GGA-PBEsol gives HfZr2VN4 (C2) an average nearest-neighbor distance at the 6-coordinate V site of 2.200 Å.
rev-vdW-DF2 predicts that Hf2VS2Se4 (Cm) has an average nearest-neighbor distance at the 6-coordinate V site of 2.486 Å.